Q: What does r2SCAN meta-GGA give for an O atom (bonded to 2 Ga and 1 Zn; 2.74 Å from the defect) at an O vacancy (charge 0; the missing O was bonded to 2 Ga and 1 Zn; nearest metals Ga at 1.4 Å, Ga at 1.7 Å, Zn at 2.3 Å, Ga at 3.1 Å and Ga at 3.1 Å) in Ga-Zn-O in the amorphous phase (Ga:Zn at. ratio 2:1) (remark: not checked against measurements; a learned potential made the glass; with the core hole its sign may differ)?
A: The O 1s BE shift (initial state only) vs. mean O BE of the defect-free film is 0.42 eV and the defect-induced initial-state shift in the O 1s binding energy of the same atom is 0.08 eV.